DFT results

Calculations on Fe2Mn3Pt (P-3m1) with DFT (PBEsol) yield a mean atomic volume of 12.1 Å³/atom. With vdW-DF-cx, we obtain for Zr4C2PSe (P-6m2) (remark: doubtful: it includes the strain energy of another functional's geometry) a formation energy of -1.27 eV per atom. With DFT-LDA, we obtain for orthorhombic KCNS (ε_[100] = +3%, uniaxial) an electron effective mass m* of 0.81 m_0. Calculations on Zr6WSb2 (P-62m) with PET-OMat-S (machine-learned potential) yield a bulk modulus B0 of 108 GPa. Calculations on AgGe2Te3 (C2/c) (+2% biaxial strain in the (010) plane) with DFT (r2SCAN) yield a lattice constant a of 7.380 Å, a length of lattice vector b of 12.29 Å, a lattice parameter c of 7.365 Å, a mass density of 6.716 g/cc, a mean NN distance of 2.910 Å and a minimum first-shell distance around Ge of 2.895 Å. With DFT (PBEsol), we obtain for Ta6GaSi (P-6m2) an average DOS within approximately ±0.2 eV of the Fermi level of 1.242 states/eV per atom. With DFT-LDA, we obtain for Au5Al2 (I4/mmm) (pressure: 2.5 GPa) (remark: doubtful: it relaxed to a cell whose proportions differ from the given one's by over 8%) an average DOS within approximately ±0.2 eV of the Fermi level of 0.259 states/eV per atom. Calculations on AuPb (P63/mmc) with r²SCAN+SOC yield a theoretical bandgap energy of 0.00 eV. With MS2, we obtain for Sc6O (P-31m) an average DOS within approximately ±0.2 eV of the Fermi level of 1.449 states/eV per atom. Calculations on Ge3Sn3C4 (R3m) with DFT (r2SCAN) yield a mass density of 6.211 g/cc, a mean NN distance of 2.166 Å, a lattice constant a of 3.139 Å, a lattice parameter c of 58.46 Å and a Sn-site bond distance averaged over the first neighbor shell of 2.239 Å. With HSE06+D3, we obtain for HfZrTiSe6 (P312) (+1.5% isotropic strain within the (0001) plane) a lattice constant a of 6.477 Å, a lattice parameter c of 6.233 Å, a mass density of 5.803 g/cc, a mean NN distance of 2.599 Å, a minimum first-shell distance around Zr of 2.684 Å and a first-shell Zr bond distance (max.) of 2.684 Å. Calculations on 3R-Lu2CCl2 ([1-100] axis strained by +2%, remaining dimensions unchanged) with DFT (r2SCAN) yield a harmonic average of the effective mass of holes over crystal directions of 1.009 m_0.